Computed values

BeTe2 (Pa-3, No. 205) by DFT-PBE (remark: doubtful) => polycrystalline longitudinal sound velocity 3.777 km s⁻¹, transverse sound velocity v_t of the polycrystalline aggregate 2.064 km s⁻¹, θ_D from elastic constants 240.1 K
ScAl2 (Fd-3m), on the lattice of DyAl2 by DFT-PBEsol => polycrystalline longitudinal sound velocity 6.802 km s⁻¹, transverse sound velocity v_t of the polycrystalline aggregate 4.336 km s⁻¹, θ_D from elastic constants 525.3 K
AuNi2Sb (Fm-3m, No. 225) by MACE-MPA-0 (machine-learned potential) => polycrystalline longitudinal sound velocity 3.525 km s⁻¹, transverse sound velocity v_t of the polycrystalline aggregate 0.846 km s⁻¹, θ_D from elastic constants 116.4 K
Al2Pt (Fm-3m, No. 225), constrained to the Al2Cu lattice by PET-OMat-S (machine-learned potential) => polycrystalline longitudinal sound velocity 4.903 km s⁻¹, transverse sound velocity v_t of the polycrystalline aggregate 1.505 km s⁻¹, θ_D from elastic constants 202.5 K